First-principles data

Compound & Symmetry & Functional & Remark & Energy of mixing from Sr6PbSnO2 and Ba6PbSnO2 in the P4/mmm structure [meV/atom] \\
\hline
Ba2Sr4PbSnO2 & P-4m2 & PBE & doubtful: it includes the strain energy of another functional's geometry & 20.17 \\